First-principles data

Fe<sub>2</sub>Sr<sub>2</sub>O<sub>5</sub> (Fmmm) | r2SCAN | modulus of rigidity 53 GPa | E-modulus 139 GPa
ZrCu2Zn (Fm-3m) | r2SCAN | formation energy -0.2 eV atom⁻¹
Zr<sub>2</sub>SeS<sub>2</sub> (Fddd) | r2SCAN+rVV10 | cell volume per atom 21 Å³/atom
Li2PtIn (F-43m) | r2SCAN | formation energy -0.6 eV atom⁻¹
BaSrSiS4 (P21/m) | HSE06 | theoretical E<sub>g</sub> 3.9 eV
(3 1 0)-oriented Al<sub>12</sub>Mn surface (Im-3) | r2SCAN | DFT-r2SCAN adsorption energy of atomic chlorine -1.718 eV
CoZrScSi<sub>2</sub> (C2/m) | r2SCAN | modulus of rigidity 98 GPa | E-modulus 239 GPa
SrCoSi (P4/nmm) | r2SCAN+rVV10 | formation energy -0.4 eV atom⁻¹
(0001)-oriented Bi<sub>4</sub>AgTe<sub>7</sub> surface (P-3m1) | r2SCAN+rVV10 | γ<sub>surf</sub> 0.2 J/m2
Nb<sub>4</sub>O<sub>5</sub> (P4<sub>2</sub>/nmc), Co<sub>i</sub> defect | r2SCAN | effective volume of one added cobalt atom 7.3 Å³ | ΔM<sub>tot</sub> of the cell on adding one Co atom 2 Bohr magnetons
ZrReSi (P-62m) | r2SCAN | ρ<sub>calc</sub> 10.57 g/cc | decomposition energy ΔE<sub>d</sub> (compound minus competing phases) -155 meV/atom | crystal binding energy relative to isolated atoms 6.74 eV atom⁻¹ | electronic density of states at the Fermi level N(E<sub>F</sub>) 0.24 per eV per atom
Sr5Rh14B10 (Fmmm) | r2SCAN | theoretical E<sub>g</sub> 0.0 eV
ScAl3N4 (Cm), Ni on Al's site | the study of a defect (r2SCAN, against HSE06's band edges) | defect formation energy E<sub>f</sub> (E<sub>F</sub> at midgap, most favorable chemical potentials) 2.49 eV
YBiTe3 (R3m) | HSE06 | theoretical minimum direct energy gap 1.45 eV | theoretical band gap including spin-orbit coupling 0.17 eV
(1 0 1)-oriented NiCu<sub>2</sub>TeO<sub>6</sub> surface (I2<sub>1</sub>2<sub>1</sub>2<sub>1</sub>) | r2SCAN+U | γ<sub>surf</sub> 1.1 J/m2
ordered Sn<sub>0.25</sub>Ge<sub>0.75</sub>Te (R3m) | r2SCAN+rVV10 | theoretical E<sub>g</sub> 0.1 eV